First-principles data

Q: What does DFT-r2SCAN give for tetragonal intermetallic Nb2MoPt (P4/mmm, No. 123) (fixed Nb2MoCu cell)?
A: The mean distance to the closest neighbouring atom is 2.736 Å and the ⟨d_NN⟩ (Pt site, 14-fold coordination) is 2.940 Å.

Q: What does DFT-r2SCAN give for hexagonal intermetallic CaLiAl (P-62m, No. 189) (fixed CaMgAl cell)?
A: The mean distance to the closest neighbouring atom is 3.023 Å and the ⟨d_NN⟩ (Li site, 12-fold coordination) is 3.308 Å.

Q: What does DFT-r2SCAN give for trigonal InGa3P3Sb (P3m1, No. 156) ((11-20)-plane biaxial strain: +1.6%, cell clamped out of plane)?
A: The mean distance to the closest neighbouring atom is 2.453 Å, the shortest Ga–neighbor distance in the first coordination shell is 2.375 Å and the longest Ga–X distance (X = first-shell neighbor) is 2.698 Å.

Q: What does DFT-HSE06 give for orthorhombic TlInZnSiTe4 (I222, No. 23) (uniaxial [100] strain of +1.5%, laterally clamped)?
A: The mean distance to the closest neighbouring atom is 2.784 Å, the shortest Zn–neighbor distance in the first coordination shell is 2.705 Å and the longest Zn–X distance (X = first-shell neighbor) is 2.705 Å.

Task: estimate the DFT-PBEsol result for orthorhombic ordered Sc0.5Ga0.5N (Pmm2, No. 25) (fixed ScInN2 cell).
Answer: mean distance to the closest neighbouring atom 2.197 Å and ⟨d_NN⟩ (Ga site, 6-fold coordination) 2.269 Å

Q: What does DFT-r2SCAN give for rhombohedral cesium hexafluoroaurate (R-3, No. 148) ((10-10)-plane biaxial strain: -3%, cell clamped out of plane)?
A: The mean distance to the closest neighbouring atom is 2.048 Å, the shortest F–neighbor distance in the first coordination shell is 1.909 Å and the longest F–X distance (X = first-shell neighbor) is 1.910 Å.

Q: What does DFT-r2SCAN give for trigonal intermetallic CoPdNi4 (P3m1, No. 156) (uniaxial [11-20] strain of +2.4%, laterally clamped)?
A: The mean distance to the closest neighbouring atom is 2.466 Å, the shortest Pd–neighbor distance in the first coordination shell is 2.556 Å and the longest Pd–X distance (X = first-shell neighbor) is 2.673 Å.

Q: What does DFT-r2SCAN give for β′-molybdenum trioxide (+6.75% shear deformation between [010] and [001])?
A: The mean distance to the closest neighbouring atom is 1.756 Å, the shortest Mo–neighbor distance in the first coordination shell is 1.718 Å and the longest Mo–X distance (X = first-shell neighbor) is 2.300 Å.

Q: What does DFT-r2SCAN give for tetragonal intermetallic Mn4Pt3Ni (P4/mmm, No. 123) (fixed Mn4Co3Ni cell)?
A: The mean distance to the closest neighbouring atom is 2.462 Å and the ⟨d_NN⟩ (Pt site, 8-fold coordination) is 2.513 Å.

Q: What does DFT-r2SCAN give for Ga5PAsSb3 (R3m) (+1.5% uniaxial strain along [11-20], other dimensions held)?
A: The mean distance to the closest neighbouring atom is 2.513 Å, the shortest Ga–neighbor distance in the first coordination shell is 2.365 Å and the longest Ga–X distance (X = first-shell neighbor) is 2.669 Å.

Q: What does DFT-r2SCAN give for zinc-blende Si0.5Ge0.5 ((111)-plane biaxial strain: +1.5%, cell clamped out of plane)?
A: The mean distance to the closest neighbouring atom is 2.411 Å, the shortest Ge–neighbor distance in the first coordination shell is 2.411 Å and the longest Ge–X distance (X = first-shell neighbor) is 2.429 Å.

Task: estimate the DFT-HSE06 result for SrCdBiF (P4/nmm) (+2% uniaxial strain along [110], other dimensions held).
Answer: mean distance to the closest neighbouring atom 2.790 Å, shortest Cd–neighbor distance in the first coordination shell 2.998 Å and longest Cd–X distance (X = first-shell neighbor) 3.268 Å

Task: estimate the DFT-r2SCAN result for rhombohedral Sr2PtSe (strontium platinum selenide) (R-3m, No. 166).
Answer: mean distance to the closest neighbouring atom 3.100 Å, unit cell dimension a 4.379 Å, c lattice constant 21.66 Å and ⟨d_NN⟩ (Sr site, 6-fold coordination) 3.106 Å

Q: What does DFT-r2SCAN give for CrNi5 (Cmmm) (on the lattice of WNi5)?
A: The mean distance to the closest neighbouring atom is 2.487 Å and the ⟨d_NN⟩ (Cr site, 12-fold coordination) is 2.522 Å.

Q: What does DFT-r2SCAN give for Ru2Cu (I4/mmm) (on the lattice of Ru2Pt)?
A: The mean distance to the closest neighbouring atom is 2.630 Å and the ⟨d_NN⟩ (Cu site, 12-fold coordination) is 2.755 Å.

Task: estimate the HSE06+D3 result for 2H-tungsten diselenide (+3% shear deformation between [11-20] and [0001]).
Answer: mean distance to the closest neighbouring atom 2.513 Å, shortest W–neighbor distance in the first coordination shell 2.513 Å and longest W–X distance (X = first-shell neighbor) 2.515 Å

Task: estimate the DFT-HSE06 result for AlB2P3 (P3m1) (+1.5% uniaxial strain along [0001], other dimensions held).
Answer: mean distance to the closest neighbouring atom 2.039 Å, shortest Al–neighbor distance in the first coordination shell 2.236 Å and longest Al–X distance (X = first-shell neighbor) 2.409 Å

Q: What does DFT-r2SCAN give for red zinc diphosphide (+1.5% shear deformation between [001] and [100])?
A: The mean distance to the closest neighbouring atom is 2.232 Å, the shortest P–neighbor distance in the first coordination shell is 2.171 Å and the longest P–X distance (X = first-shell neighbor) is 2.402 Å.

Q: What does r2SCAN+D3(BJ) give for 1T-niobium ditelluride (uniaxial [1-100] strain of -1.5%, laterally clamped)?
A: The mean distance to the closest neighbouring atom is 2.785 Å, the shortest Nb–neighbor distance in the first coordination shell is 2.785 Å and the longest Nb–X distance (X = first-shell neighbor) is 2.793 Å.

Task: estimate the DFT-r2SCAN result for trigonal AlSnO3 (aluminum tin oxide) (P-31m, No. 162) (fixed AlGeO3 cell).
Answer: mean distance to the closest neighbouring atom 1.849 Å and ⟨d_NN⟩ (Sn site, 3-fold coordination) 1.919 Å

Task: estimate the DFT-r2SCAN result for rhombohedral Na2SnTeO6 (R3, No. 146) (uniaxial [0001] strain of +2%, laterally clamped).
Answer: mean distance to the closest neighbouring atom 2.031 Å, shortest Te–neighbor distance in the first coordination shell 1.932 Å and longest Te–X distance (X = first-shell neighbor) 1.957 Å

Task: estimate the DFT-r2SCAN result for tetragonal potassium bismuth tungstate (I-4, No. 82) (fixed AgBiW2O8 cell).
Answer: mean distance to the closest neighbouring atom 1.903 Å and ⟨d_NN⟩ (K site, 8-fold coordination) 2.567 Å

Task: estimate the DFT-r2SCAN result for orthorhombic BaYCuS3 (barium yttrium copper sulfide) (Cmcm, No. 63) (+1.12% shear deformation between [001] and [010]).
Answer: mean distance to the closest neighbouring atom 2.538 Å, shortest Cu–neighbor distance in the first coordination shell 2.326 Å and longest Cu–X distance (X = first-shell neighbor) 2.400 Å

Q: What does DFT-r2SCAN give for orthorhombic ordered CdSe0.25Te0.75 (Cmmm, No. 65) (fixed Ca4SeTe3 cell)?
A: The mean distance to the closest neighbouring atom is 3.103 Å and the ⟨d_NN⟩ (Cd site, 6-fold coordination) is 3.137 Å.

Task: estimate the DFT-r2SCAN result for orthorhombic intermetallic MnNi5 (Cmmm, No. 65) (+1.12% shear deformation between [100] and [010]).
Answer: mean distance to the closest neighbouring atom 2.460 Å, shortest Mn–neighbor distance in the first coordination shell 2.489 Å and longest Mn–X distance (X = first-shell neighbor) 2.519 Å

Q: What does r2SCAN+rVV10 give for orthorhombic Sn3MgO4 (tin magnesium oxide) (Amm2, No. 38) (+3% shear deformation between [010] and [100])?
A: The mean distance to the closest neighbouring atom is 2.090 Å, the shortest Sn–neighbor distance in the first coordination shell is 2.183 Å and the longest Sn–X distance (X = first-shell neighbor) is 2.223 Å.

Task: estimate the DFT-HSE06 result for rhombohedral ordered AlAs0.2Sb0.8 (R3m, No. 160) (+1.5% shear deformation between [0001] and [11-20]).
Answer: mean distance to the closest neighbouring atom 2.601 Å, shortest As–neighbor distance in the first coordination shell 2.471 Å and longest As–X distance (X = first-shell neighbor) 2.585 Å

Q: What does DFT-r2SCAN give for tetragonal intermetallic TiNb2Ga (P4_2/mmc, No. 131) (fixed TiNb2Sn cell)?
A: The mean distance to the closest neighbouring atom is 2.694 Å and the ⟨d_NN⟩ (Ga site, 12-fold coordination) is 2.953 Å.

Q: What does DFT-r2SCAN give for Ba2SrP2O6 (C2/m) (on the lattice of Ba2SrB2O6)?
A: The mean distance to the closest neighbouring atom is 1.858 Å and the ⟨d_NN⟩ (P site, 3-fold coordination) is 1.568 Å.

Task: estimate the DFT-r2SCAN result for orthorhombic Sn2HfSiO8 (Cmmm, No. 65) (fixed Sn2GeSiO8 cell).
Answer: mean distance to the closest neighbouring atom 1.858 Å and ⟨d_NN⟩ (Hf site, 6-fold coordination) 2.029 Å

Q: What does DFT-PBEsol give for monoclinic Ga2AlB3N2Sb4 (Cm, No. 8) (fixed Ga2AlB3N2As4 cell)?
A: The mean distance to the closest neighbouring atom is 1.961 Å and the mean radius of the first coordination shell around the antimony site is 2.346 Å.

Task: estimate the DFT-r2SCAN result for NiCu (P-6m2) (on the lattice of PdCu).
Answer: mean distance to the closest neighbouring atom 2.635 Å and ⟨d_NN⟩ (Ni site, 12-fold coordination) 2.667 Å